DFT results

| Crystal | Space group | Theory | Result |
|---|---|---|---|
| Li2CaMg2Si2 | R-3m | DFT-r2SCAN | zz component of the Li electric-field-gradient tensor in its principal axis system 0.27 ×10²¹ V/m²; EFG asymmetry (Li) 0.00; unsigned quadrupole coupling constant (QCC) of Li 0.258 MHz; highest ν_NQR(Li) 0.129 MHz; zz component of the Ca electric-field-gradient tensor in its principal axis system -1.00 ×10²¹ V/m²; EFG asymmetry (Ca) 0.00 |
| Ti6InC | R-3 | DFT-r2SCAN | zz component of the Ti electric-field-gradient tensor in its principal axis system -5.25 ×10²¹ V/m²; EFG asymmetry (Ti) 0.37; unsigned quadrupole coupling constant (QCC) of Ti 31.4 MHz; highest ν_NQR(Ti) 6.63 MHz; zz component of the In electric-field-gradient tensor in its principal axis system 2.90 ×10²¹ V/m²; EFG asymmetry (In) 0.00 |